Ti2FeCo3Ga2 in No. 224, neutral vacancy on the Fe sublattice (VFe)
functional: DFT (r2SCAN)
total magnetic moment change ΔM upon vacancy formation: 1.68 μ_B

FrBO2 in No. 62
functional: r2SCAN+rVV10
B0: 38 GPa

Ce7Y2Pt2Pa2O24 in No. 71
functional: hybrid DFT (HSE06)
calculated band gap: 2.24 eV

Nb4WCN4 in No. 38
functional: DFT (r2SCAN)
mean atomic volume: 10.8 Å3/atom

Sc3Ag2Zn2 (112) surface in No. 71
functional: DFT (r2SCAN)
vacuum work function: 3.67 eV

ordered CdTe0.5Se0.5 in No. 26
functional: hybrid DFT (HSE06)
formation enthalpy: -0.66 eV per atom

MnPd12Bi3 (114) surface in No. 123
functional: RPBE
ΔE_COOH* (RPBE): -0.60 eV
ΔE_HCOO* (RPBE): -0.86 eV
RPBE adsorption energy difference (COOH minus HCOO): 0.25 eV

Sn2TeI2 in No. 62
functional: r2SCAN+rVV10
mean atomic volume: 37.5 Å3/atom

FeCo2Si3 (103) surface in No. 19
functional: DFT (r2SCAN)
vacuum work function: 5.05 eV

ordered ScGa0.5Al0.5Te3 in No. 11
functional: DFT (r2SCAN)
mean atomic volume: 32.8 Å3/atom

Ag5Al3Se6I2 in I-43m
functional: r2SCAN+rVV10
net magnetic moment μ: 0.00 Bohr magnetons per atom

CsPt6Te2 in P4/mmm
functional: r2SCAN+rVV10
G-modulus: 23 GPa
elastic modulus: 61 GPa

CrZr30TiO15N33 in No. 1
functional: DFT (r2SCAN)
mean atomic volume: 12.9 Å3/atom

Hf2TiMo3C6 (11-22) surface in No. 193
functional: DFT (r2SCAN)
surface energy: 2.68 J/m²

TiTa2Ru8Al7 in No. 65
functional: DFT (r2SCAN)
mean atomic volume: 14.1 Å3/atom

CsAg7Bi8F32 in No. 139
functional: r2SCAN0
density ρ: 7.07 g cm⁻³
ΔE vs. competing phases: 35 meV per atom